At the hybrid DFT (HSE06) level, HfSnSe$_{4}$ (space group Pc, no. 7) (remark: doubtful: the step to a band edge, which was taken from another method's bands, may not hold here) shows a calculated band gap of 0.00 eV.
According to DFT-PBEsol, a (001)-cut slab of HZO (HfZrO$_{4}$) (approximately 7 Å in thickness, {100}-oriented with respect to the parent tetragonal axes) has a calculated band gap of 3.58 eV.
According to PBE0@PBE, an isolated sheet of Hf$_{3}$SeS$_{4}$Te has a calculated band gap of 2.28 eV.
According to hybrid DFT (HSE06), an isolated sheet of ScGe$_{2}$SbSe$_{5}$ (space group P3m1, no. 156) (1L) has a calculated band gap of 1.03 eV.